Simulation summary

[DFT (r2SCAN)] ZrRh4Zn2Ga [P4/mmm], (101) surface, ending in half a plane of Rh over 2 Zn: work function = 4.6 eV
[DFT (r2SCAN)] YSc3O [P2_1/c], (100) slab, outermost layer Y, subsurface Sc: work function = 2.9 eV
[DFT (r2SCAN)] filled skutterudite NdFe4Sb12, (111) slab, outermost layer a half layer of Fe, subsurface 3 Sb: work function = 4.3 eV
[DFT (r2SCAN)] TiCu2 [Cmcm], (001) slab, outermost layer TiCu2, subsurface TiCu2: work function = 4.6 eV
[DFT (r2SCAN)] HoOs2Si2 [I4/mmm], (001) surface, ending in Si over 2 Os: work function = 5.0 eV
[DFT (r2SCAN)] W5Ge3 [I4/mcm], (100) slab, outermost layer W, subsurface Ge: work function = 4.2 eV
[DFT (r2SCAN)] La2MgCu2 [P4/mbm], (201) slab, outermost layer Cu, subsurface La: work function = 3.0 eV
[DFT (r2SCAN)] YScAl2 [P4/mmm], (100) surface, ending in YSc over 2 Al: work function = 3.4 eV
[DFT (r2SCAN)] Ca3Ag2Zn [P4/mmm], (001) slab, outermost layer Ca, subsurface Zn: work function = 3.0 eV
[DFT (r2SCAN)] ScZrCo2Al [Imm2], (101) slab, outermost layer a half layer of Al, subsurface Zr: work function = 3.6 eV
[DFT (r2SCAN)] GdNiZn [P-62m], (10-10) slab, outermost layer Ni, subsurface Gd: work function = 3.5 eV
[DFT (r2SCAN)] Mn2Fe [C2/c], (001) slab, outermost layer Mn2Fe, subsurface Mn2Fe: work function = 4.6 eV
[DFT (r2SCAN)] V3GeN [Cmcm], (130) surface, ending in Ge over 3 V: work function = 4.2 eV
[DFT (r2SCAN)] hexagonal Laves phase TaCr2, (10-11) slab, outermost layer a half layer of Ta, subsurface 2 Cr: work function = 4.4 eV
[DFT (r2SCAN)] B11 TiAu, (100) slab, outermost layer TiAu, subsurface TiAu: work function = 3.7 eV
[DFT (r2SCAN)] RuSn2 [I4/mcm], (101) slab, outermost layer Sn, subsurface Ru: work function = 4.5 eV